Calculated properties

At the HSE06 hybrid DFT level, intermetallic U$_{3}$Pd$_{2}$PtIn$_{3}$ in P$\bar{6}$ (remark: doubtful: it includes the strain energy of another functional's geometry) shows an UPdIn–UPtIn mixing energy (P$\bar{6}$2m endmembers as reference) of -18.17 meV atom⁻¹.